Computed values

When tetragonal DyYV2O8 (I-4m2, tetragonal) is calculated with PBEsol+U (remark: doubtful: it includes the strain energy of another functional's geometry), the alloy formation enthalpy from the I41/amd parent compounds YVO4 and DyVO4 is -0.123 meV per atom.